Computed values

At the transition-state theory on PBEsol level, a single Si adatom on Ru(10-10) (remark: the same calculation in r2SCAN+rVV10 missed its lab check on barriers) shows a single-path hopping rate in the second most favourable direction at 25 °C of 4e-10 s⁻¹, a single-path hopping rate in the second most favourable direction at 100 °C of 1.1e-05 s⁻¹, a single-path hopping rate in the second most favourable direction at 250 °C of 1.2 s⁻¹ and a single-path hopping rate in the second most favourable direction at 400 °C of 770 s⁻¹.
At the DLPNO-CCSD(T)/CBS//B3LYP-D4 plus ωB97M-V/SMD solvation with no outer waters level, the formation of [Rh(C$_3$H$_4$N$_2$)(H$_2$O)$_5$]³⁺ from [Rh(H$_2$O)$_6$]³⁺ and C$_3$H$_4$N$_2$ in water with loss of H$_2$O (ligand, in any protonation state: pyrazole) (remark: the same calculation in ωB97M-V/SMD missed its lab check; the method's mean absolute error on like measurements is 9.5 log units) shows a log K for binding at 25 °C of 10.4.
At the HSE06 on r2SCAN geometries level, an In atom (neighbours O at 2.07, 2.16, 2.18, 2.33 and 2.34 Å; H at 1.88 Å; nearest metal Ga at 2.96 Å; 1.88 Å from the defect) at an O vacancy holding one H (charge 0; as H on metal; the missing O was bonded to 2 In and 1 Ga; nearest metals In at 2.0 Å, In at 2.1 Å, Ga at 2.2 Å, Ga at 3.4 Å and In at 3.5 Å) in InGaZnO$_4$ quenched into the amorphous state at 270 K ps⁻¹ (remark: a learned potential made the glass; the structure isn't a minimum in HSE06; this form is never the stable one in HSE06) shows a s-channel spin population in the atom's projector augmented-wave sphere of 0.031 electrons, a p spin population ρ$_p$ inside the atom's PAW sphere of 0.036 electrons and a d spin density integrated over the atom's PAW sphere of 0.010 electrons.
At the PBEsol ΔSCF on r2SCAN+rVV10 geometries level, an N atom (in C6H18N3Ti; bonded to 2 C and Ti) of the adsorbed product of the step O-H* + Ti(NMe2)4 → O-Ti(NMe2)3* + HNMe2 on bixbyite (Ia-3) Y$_2$O$_3$ with a hydroxylated (111) face carrying bridging OH at an areal density of 3.1 nm⁻² (surface coverage 0.52 nm⁻²) (remark: its lab check passed, but had no case like this; the product may have lower forms) shows a N 1s binding energy (referenced to the vacuum level of the adsorbate-free surface, calibrated to one measured line) of 402.52 eV.
At the ωB97X-D3(BJ) level, the reactant complex of the gas-phase abstraction Rh(cod)Cp + F → Rh(cyclo[CH2CH2CHCHCH2CHCHCH])Cp + HF (doublet; cod: 1,5-cyclooctadiene) shows a d(C–H) for the bond broken by the reaction of 1.10 Å, a Mayer bond order of the C–H bond broken in the reaction of 0.91, a r_F–H (bond formed during the reaction) of 2.32 Å and a Mayer bond order (MBO) of the F–H bond created during the reaction of 0.02.
At the r2SCAN+rVV10 level, a substitutional Al impurity at the Sb site in orthorhombic Sb$_2$Se$_3$ in Pnma, #62 (Wyckoff 4c, CN = 5 (Se), d$_{avg}$ = 2.84 Å) shows a shortest Al–Se separation, defect charge 0 of 2.38 Å and an aluminum displacement from the lattice site in the 0 charge state of 0.62 Å.
According to HSE06 on r2SCAN+rVV10 geometries, Si-doped polar orthorhombic Hf$_{0.75}$Zr$_{0.25}$O$_2$ (Pca2₁) with Si on 3.12% of cation sites (cell relaxed to zero stress, single Hf$_{23}$Zr$_8$SiO$_{64}$ SQS, lowest-energy polarization inversion path found with no imposed uniformity, 32 f.u.) has a calculated VBM–CBM gap (at the transition state) of 5.92 eV.
According to binary-encounter-Bethe (BEB) theory on G0W0 levels//ωB97X-D3(BJ), gaseous AlMe2(NCO) (name: (isocyanato)dimethylaluminium) (remark: not checked against measurements) has an electron-impact ionisation rate coefficient for Maxwellian electrons at kT = 2 eV of 2.3e-16 m³/s, an electron-impact ionisation rate coefficient for Maxwellian electrons at kT = 3 eV of 2.2e-15 m³/s, an electron-impact ionisation rate coefficient for Maxwellian electrons at kT = 5 eV of 1.6e-14 m³/s and an electron-impact ionisation rate coefficient for Maxwellian electrons at kT = 10 eV of 9.1e-14 m³/s.
According to PBEsol on HSE06 geometries, Ga on Hf's site next to Si on Hf's site in HfZrO4 in Pc (polar orthorhombic phase, Hf and Zr in alternate (001) planes, charge 0, spin 1/2, about C1 symmetry, nucleus: O with 1 Si at 1.74 Å and 1 Zr at 2.39 Å, with the most spin) (remark: a lower, rearranged state exists) has an isotropic hyperfine interaction with the oxygen-17 nucleus of -28.9 MHz, an anisotropic ¹⁷O hyperfine coupling constant b (A∥ = a + 2b) of -92.9 MHz, a ¹⁷O nuclear quadrupole coupling e²Qq/h of -8.44 MHz and an atomic spin population (Voronoi partitioning) of 0.600 electrons.
According to HSE, an interstitial Pt atom in cubic diamond (C) (most stable configuration on the diffusion path) (remark: a rival form or path lies close; the same calculation in r2SCAN missed its lab check) has a defect relaxation volume for q = 0 of 24.0 Å3.
At the transition-state theory on HSE06-D3(BJ)//r2SCAN+rVV10 level, the reaction O-H* + InMe3 → O-InMe2* + CH4 (first ligand exchange) on Si$_{0.5}$Ge$_{0.5}$(100) with OH-terminated Si and H-terminated Ge on every dimer, on alternate sides of the row (1.22 nm² supercell) (remark: r2SCAN+rVV10 missed its lab check on barriers; one random arrangement of the alloy) shows a base-10 logarithm of the per-site rate (s⁻¹, per free site) of barrier crossing from the gas at 1 Torr and 100 °C of 2.9, a base-10 logarithm of the per-site rate (s⁻¹, per free site) of barrier crossing from the gas at 1 Torr and 200 °C of 2.1, a base-10 logarithm of the per-site rate (s⁻¹, per free site) of barrier crossing from the gas at 1 Torr and 300 °C of 1.6, a base-10 logarithm of the per-site rate (s⁻¹, per free site) of barrier crossing from the gas at 1 Torr and 400 °C of 1.3, a log10 of the surface reaction rate constant in s⁻¹, starting from the adsorbed state, at 100 °C of 3.2 and a log10 of the surface reaction rate constant in s⁻¹, starting from the adsorbed state, at 200 °C of 5.3.
According to r2SCAN+rVV10, a pseudomorphic Al film on the bare cubic TaN(100) surface (film thickness 1 ML) (remark: depends on the slab's thickness, as the crystal is unstable; includes a change of the substrate itself; a soft, vacancy-free slab, unlike the real crystal) has a Φ of 3.25 eV and a mean Bader charge per first-layer atom of 0.50 e.
At the B3LYP-D4/C-PCM level, the first transition state in the aqueous cleavage of the Si-O bond of SiF-O at a corner of the cube Si8O12, whose other corners bear H (a cluster model of SiO2) by water (3 further explicit waters, in pure water, associative path; at this point: Si-O forms) shows an interatomic distance r(Si-O) for the bond to the departing group of 1.628 Å, a Si···O distance for the bond being formed of 2.244 Å and an attack angle relative to the bond to the leaving group of 80 degrees.
According to PBEsol ΔSCF on r2SCAN+rVV10 geometries, a Cl atom (bonded to Al of the surface) of reacted WCl6 (split into Cl5OW (with O from the slab, on Al) and Cl (on Al)) on pristine (0001) facet of α-phase Al$_2$O$_3$ (surface coverage 0.73 nm⁻²) (remark: its lab check passed, but had no case like this; other products may be lower) has a Cl 2p3/2 binding energy (referenced to the vacuum level of the adsorbate-free surface, calibrated to one measured line) of 203.93 eV.
At the PBEsol on HSE06 geometries level, a substitutional C impurity at the O site complexed with a substitutional Mg impurity at the Ga site in beta-Ga$_2$O$_3$ in C2/m, #12 (charge +2, spin 1/2, on the O site with 3 Ga at a mean 1.91 Å and the Ga site with 6 O at a mean 2.00 Å, about C1 symmetry, nucleus: Mg with 5 O at 1.95 to 2.11 Å, part of the defect, 3.64 Å from the atom with the most spin) (remark: the isotropic part lacks core polarization) shows an isotropic part of the ²⁵Mg hyperfine tensor of -0.45 MHz and an axial component b of the ²⁵Mg hyperfine tensor (A$_∥$ = A$_{iso}$ + 2b) of -0.15 MHz.
At the LAK on r2SCAN geometries level, an O atom (bonded to 1 In, 1 Ga and 2 Zn; 2.54 Å from the defect) at interstitial H (charge +1; as a hydroxyl; nearest metals Ga at 2.4 Å, In at 2.6 Å, In at 2.7 Å, Zn at 2.8 Å and In at 3.0 Å) in a-InGaZnO (In:Ga:Zn = 3:1:1) (remark: such values missed their lab check; a learned potential made the glass) shows a ¹⁷O quadrupolar coupling constant C_Q of -1.80 MHz.
At the r2SCAN+rVV10 level, one bismuth atom adsorbed on a 1T-phase ZrS$_2$ monolayer (remark: may depend on the cell and k-mesh) shows a nearest-neighbor S distance at the saddle point of the minimum-barrier hop of 2.53 Å, an adatom height at the transition state of the easiest hop, relative to the clean surface's outermost atom of 2.17 Å, a Bader charge at the saddle point of the lowest-barrier hop of 0.57 e and an unsigned Hirshfeld spin moment of the adatom in the transition state for the easiest hop of 1.43 Bohr magnetons.
According to G₀W₀@r2SCAN + r2SCAN relaxation energies, a substitutional Ag impurity at the Bi site in ferroelectric Bi$_2$O$_9$SrTa$_2$ (remark: less sure for a partly filled d or f shell; the host's gap is unsure; not converged with the cell's size; not checked against measurements) has a (2+/3+) level relative to the valence band maximum of 0.71 eV and a (2−/0) level relative to the valence band maximum of 1.47 eV.
At the r²SCAN level, a Zn atom (bonded to 6 O; to 5 O without the defect; 3.63 Å from the defect) at an O vacancy with one H 3.4 Å away (charge -1; as H on metal; the missing O was bonded to 3 In and 1 Zn; the metals nearest to the vacant site are Zn at 1.6 Å, In at 1.9 Å, In at 1.9 Å, In at 2.8 Å and In at 3.4 Å) in In-Zn-O in the amorphous phase (In:Zn at. ratio 1:1) (remark: not checked against measurements; a learned potential made the glass; it may ionize in a larger cell; metals trap two of the electrons, and in HSE06 such forms are almost never as stable as charge +1; without the cell's charged background, about 0.2 eV higher per unit of positive charge; with the core hole its sign may differ) shows a Zn 1s binding energy shift in the initial-state approximation, relative to the Zn mean in the pristine film of -0.33 eV and an initial-state Zn 1s core-level binding energy shift relative to the same atom in the defect-free structure of 0.04 eV.
At the HISS level, Fe_Ga point defect close to the interface of amorphous SiO$_2$ on amorphous InGaZnO$_4$ (2.6 Å deep in a-InGaZnO$_4$, measured from interface 1) (remark: one site in one model; the glass itself may hold the carrier) shows an E(+2/+1) − E$_V$, with E$_V$ of amorphous InGaZnO$_4$ of 0.36 eV and an E(+1/0) − E$_V$, with E$_V$ of amorphous InGaZnO$_4$ of 0.82 eV.
At the GGA-PBEsol level, the band of the O-H stretch of OH bonded to Si (one mode per cell) at the reacting site after the step (O)2Hf(NEtMe)2* + H2O → (O)2Hf(NEtMe)(OH)* + HNEtMe (earlier: Hf(NEtMe)4 binds at O-H and loses NEtMe as HNEtMe, then the grafted group loses NEtMe as HNEtMe to another O-H) on a-SiO$_2$ (4.1 OH/nm²) (1.5 nm² surface cell) (remark: not checked against measurements; one small patch, and a learned potential made the glass; the product may have lower forms) shows an IR band intensity per simulation cell (electric field along the surface normal) of 25 km/mol.
At the ωB97X-D3(BJ) level, the gas-phase protolysis of the aluminum complex Al(CH$_3$CH(CH$_3$)O)(CH$_3$)$_2$ by CH$_3$OH to give Al(CH$_3$CH(CH$_3$)O)(CH$_3$O)(CH$_3$) + CH$_4$ shows a S(products) − S(reactants) at 298 K and 1 bar of -40.5 J/(mol K) and a ΔZPE of reaction of 1.7 kJ/mol.
According to HSE, a Si dangling bond (backed by three O) with added SH near the interface of SiO2 on Si0.75Ge0.25(110) strained to Si (4.3 Å into the amorphous SiO2 from interface 2) (remark: one site in one model; the site was built around H, so may be tight; a lower structure may be missing; not checked against measurements) has a SH binding energy (positive = bound) vs. the free radical, charge state 0 before and after of 3.62 eV, a binding energy (bound if positive) w.r.t. the free SH radical, p-type limit with E$_F$ at the VBM of Si$_{0.75}$Ge$_{0.25}$ of 3.05 eV, an energy released on binding a free SH radical, Fermi level at the middle of the Si$_{0.75}$Ge$_{0.25}$ band gap of 3.50 eV and an E$_b$ (positive = bound) vs. free SH radical, E$_F$ = E$_{CBM}$ of Si$_{0.75}$Ge$_{0.25}$ of 3.62 eV.
At the HSE06 ΔSCF level, a Hf atom (bonded to 6 O at 2.03 to 2.22 Å; 4.9 Å from the defect's centre; 3.2 Å into the amorphous HfO2 from the interface) at interstitial O (charge 0; 0.7 Å into the amorphous SiO2 from the interface) in a stack of amorphous HfO2 on amorphous SiO2 (remark: atoms' shifts narrowly missed their lab check; one small model of the interface; includes a wider rearrangement of the stack; atoms move off their sites; the frozen core made Hf's shifts 21% too large in test molecules) shows a Hf 4f BE shift (reference: mean peak position inside the amorphous HfO$_2$, defect absent) of 0.69 eV.
According to r²SCAN, V_Al with 3 added H near the a-Al$_2$O$_3$/a-InGaZnO$_4$ interface (1.8 Å deep in a-Al$_2$O$_3$, measured from interface 1) (remark: one site in one model; not checked against measurements) has a binding energy of 3 H relative to free atoms (positive = bound), in charge state 0 before and after of 15.38 eV and a −ΔE for the capture of 3 free H atoms, E$_F$ at the VBM of a-InGaZnO$_4$ of 15.38 eV.
At the HSE06 + transition-state theory with a kT/h prefactor level, V_N near the Al$_2$SiO$_5$/GaN(0001) interface (6.2 Å into the GaN from interface 2, the N face, (000-1), of GaN against Al2SiO5, total charge +1, reaction: the N vacancy + H2 → 2 H on its cations) (remark: one path at one site in one model; the H2 is bound to the site; not checked against measurements) shows a log10 of the ZPE-corrected reverse rate constant in s⁻¹ at 125 °C of -12.0 and a log10 of the ZPE-corrected reverse rate constant in s⁻¹ at 400 °C of -1.6.
At the LAK on r2SCAN geometries level, an O atom (bonded to 1 Ga and 2 Zn; 2.93 Å from the defect) at an O vacancy (charge 0; the missing O was bonded to 1 Ga and 2 Zn; nearest metals Zn at 1.6 Å, Ga at 1.6 Å, Zn at 2.1 Å, Zn at 3.3 Å and Ga at 3.3 Å) in a-InGaZnO (In:Ga:Zn = 1:1:2) (remark: such values missed their lab check; a learned potential made the glass; includes a lasting rearrangement of the glass) shows a ¹⁷O quadrupolar coupling constant C_Q of 3.48 MHz.
At the r2SCAN molecular dynamics level, one impact of a neutral 35 eV Ar atom on NH$_2$- and NH-terminated a-Si$_3$N$_4$ (rearranged structure) (incidence: normal, impact parameters: 1.12 Å (N, 4.2 Å deep) and 0.41 Å (Si, 5.2 Å deep), slab temperature: 0 K, depth origin: topmost host atom, positive downward) (remark: one trajectory, not a mean; a learned potential made the glass) shows a ΔE$_{pot}$(t = 1 fs) of -0.01 eV, a ΔE$_{pot}$(t = 6 fs) of 0.06 eV, a ΔE$_{pot}$(t = 11 fs) of 0.27 eV, a ΔE$_{pot}$(t = 16 fs) of 0.59 eV, a ΔE$_{pot}$(t = 21.1 fs) of 0.95 eV and a ΔE$_{pot}$(t = 26.2 fs) of 2.24 eV.
At the optB88-vdW//rev-vdW-DF2 level, the reaction CCHCH2CHCCHCHC* + O* → CCHCHCHCCHCHC* + OH* on Pt(111) (remark: not checked against measurements) shows an energy of reaction with all species adsorbed separately of 0.21 eV.
At the rev-vdW-DF2 level, the reaction cyclo[C(CH3)N(CH3)SiN(CH3)]* → SiN(C(CH3)(NCH3))(CH3)* on Ni/Si-terminated NiSi(010) (axes b < a < c) (remark: not checked against measurements) shows an energy of reaction with all species adsorbed separately of -0.43 eV.
According to PBE0-D3(BJ)//ωB97X-D3(BJ), the gas-phase ion-pair formation e⁻ + NbCl4(NEtMe) → NbCl4⁻ + NEtMe⁺ (rearranged) + e⁻ (remark: not checked against measurements) has a thermodynamic threshold (T = 0 K) of 5.15 eV.
According to r2SCAN-D4//ωB97X-D3(BJ), TiHF$_3$ + SiH$_4$ → TiH$_2$F$_2$ + SiH$_3$F (gas-phase ligand exchange) (remark: not checked against measurements; the saddle lies below the separated products) has an activation enthalpy ΔH‡ at 298 K for the singlet pathway from isolated reactants of 83.1 kJ/mol.